First-principles data

formula  symmetry  case  method  remark  CBM depth below vacuum [eV]
Ba2SrSb2  P21/c  (010) surface, ending in Ba over Ba and Sr, from the bulk band edges  HSE06  -  1.1
delafossite CuGaO2  No. 166  (01-15) surface plane, terminated by half a layer of Cu over O, from the bulk band edges  HSE06  -  2.9
Rb2CuBr3  Pnma  (013) surface, ending in 2 Br over RbBr, from the bulk band edges  HSE06  -  2.2
Mg(H2SO4)2(HSO4)2  No. 14  (001) surface plane, terminated by O over HO (out of HO2), H (out of HO2), O, O, half a layer of S, HO, 2 O (out of HO2), O (out of HO2) and Mg, from the bulk band edges  r²SCAN+rVV10  -  1.7
Rb2LiVCl6  No. 12  (010) surface plane, terminated by 2 Cl over Rb2LiVCl2, from the bulk band edges  r²SCAN+U  -  5.3
BaSrCu2O4  Amm2  (100) surface, ending in BaCuO2 over SrCuO2, from the bulk band edges  HSE06  -  0.9
Ba2P2O7  Pnma  (001) surface, ending in Ba over 2 O, from the bulk band edges  HSE06  -  -0.5
Nd2Pt2O7  No. 227  (100) surface plane, terminated by half a layer of Nd2Pt2 over O, from the bulk band edges  r²SCAN  4f levels left out  2.3
ScIn(PO4)2  I-4m2  (100) surface, ending in 2 O over ScInP2O4, from the bulk band edges  r²SCAN  -  3.5
CuAu-ordered In0.5Al0.5As  No. 115  (100) surface plane, terminated by InAs over AlAs, from the bulk band edges  HSE06  -  3.8
monoclinic SrNb2O6  -  (10-1) surface plane, terminated by O (out of Nb2O) over O, O, O, 2 Nb (out of Nb2O) and O, from the bulk band edges  HSE06  -  4.3
AgCuCdSiSe4  No. 82  (001) surface plane, terminated by Ag (out of AgCu) over 2 Se, from the bulk band edges  r²SCAN  -  4.2
Mg4VO5  No. 87  (001) surface plane, terminated by Mg4VO5 over Mg4VO5, from the bulk band edges  r²SCAN+U  -  -0.1
skutterudite Co2Ge3S3  R-3  (10-11) surface, ending in Ge2S2 over GeS2, from the bulk band edges  HSE06  -  3.9
chalcopyrite CuAlS2  No. 122  (101) surface plane, terminated by S over Al, S and Al, from the bulk band edges  r²SCAN  -  3.4
Ir3Si7  No. 229  (110) surface plane, terminated by Si over IrSi2, from the bulk band edges  r²SCAN  -  4.3
Cu2CdGeTeSe3  No. 8  (20-1) surface plane, terminated by Ge over CdSe2, from the bulk band edges  HSE06  -  4.5
CuCd2GaTe4  No. 121  (110) surface plane, terminated by CuGaTe2 over Cd2Te2, from the bulk band edges  HSE06  -  4.1
ordered Cd0.875Zn0.125Te  No. 216  (210) surface plane, terminated by half a layer of Cd over Te, from the bulk band edges  r²SCAN+rVV10  -  4.4
HfTi2Pt4Sb4  I-42m  (001) surface, ending in half a plane of Pt over HfSb2, from the bulk band edges  HSE06  -  3.6
sulvanite Cu3VS4  No. 215  (111) surface plane, terminated by V over 3 S, from the bulk band edges  HSE06  -  2.5
CaScO(BO3)  No. 62  (110) surface plane, terminated by half a layer of O over B, from the bulk band edges  r²SCAN  -  0.9
Ba2Sn3O8  No. 12  (100) surface plane, terminated by Ba over O, from the bulk band edges  HSE06  -  0.1
Ba4YSbO8  No. 65  (010) surface plane, terminated by O over Ba2O, from the bulk band edges  r²SCAN  -  0.2
CaSn2O5  P-1  (110) surface, ending in O over 2 O, from the bulk band edges  r²SCAN  -  4.5
ordered Hf0.5Ti0.5O2  No. 109  (100) surface plane, terminated by O over HfTiO2, from the bulk band edges  HSE06  -  4.2
Ti3O5  No. 12  (001) surface plane, terminated by O over Ti, from the bulk band edges  r²SCAN+U  -  4.3
Cu5O2(PO4)2  P-1  (001) surface, ending in 2 O over Cu, from the bulk band edges  HSE06  -  4.6
BaPdS2  No. 63  (110) surface plane, terminated by Ba over S, from the bulk band edges  r²SCAN+rVV10  -  3.1
RbMgCl3  No. 194  (10-11) surface plane, terminated by Rb (out of RbCl) over RbCl3, RbCl and Mg, from the bulk band edges  r²SCAN+rVV10  -  0.5
Sr2TmTaO6  No. 14  (10-1) surface plane, terminated by O over O and O, from the bulk band edges  r²SCAN  4f levels left out  1.9
Cu3In3SiSe8  No. 81  (102) surface plane, terminated by Se over Cu and CuSiSe, from the bulk band edges  r²SCAN+rVV10  -  4.7